First-principles data

Task: estimate the r2SCAN meta-GGA result for RhNiGe (space group P-62m, #189).
Answer: energy of formation -0.39 eV per atom

Task: estimate the r2SCAN meta-GGA result for the (112) face of IrNbGe (space group Pnma, #62).
Answer: surface energy 1.90 J/m²

Q: What does r2SCAN meta-GGA give for Cu2ScGeSi (space group I4mm, #107)?
A: The volume is 15.0 Å³ per atom.

Task: estimate the r2SCAN meta-GGA result for the (110) face of CdAg5Eu (space group I-4m2, #119).
Answer: barrier to splitting adsorbed H2 in r2SCAN 0.66 eV, barrier to splitting gaseous H2 in r2SCAN 0.55 eV, energy of H2's fragments side by side in r2SCAN -0.50 eV, transition-state energy for splitting H2 in r2SCAN 0.55 eV and adsorption energy of whole H2 in r2SCAN -0.11 eV

Task: estimate the r2SCAN meta-GGA result for BiPd2Gd5 (space group I4/mcm, #140).
Answer: calculated band gap 0.00 eV

Task: estimate the PBEsol result for BN: monolayer hexagonal BN with 3 C added and 1 N removed, structure c4e534.
Answer: energy from the start -0.34 eV

Task: estimate the DFT (PBE) result for Ir3BaLi2 (space group P6/mmm, #191).
Answer: net moment 0.00 μB per atom

Task: estimate the HSE06 hybrid DFT result for V2ThCdO8 (space group I-4m2, #119).
Answer: calculated band gap 4.62 eV

Task: estimate the r2SCAN meta-GGA result for GaMg2SbO6 (space group R3, #146).
Answer: calculated band gap 3.44 eV

Task: estimate the HSE06 hybrid DFT result for Al2Cs2Si3O10 (space group Fdd2, #43).
Answer: calculated least direct gap 6.59 eV

Q: What does DFT-LDA give for InBaCsTe3 (space group P21/m, #11)?
A: The net moment is 0.00 μB per atom.

Q: What does r2SCAN meta-GGA give for YTl2NaF6 (space group Fm-3m, #225)?
A: The net moment is 0.00 μB per atom.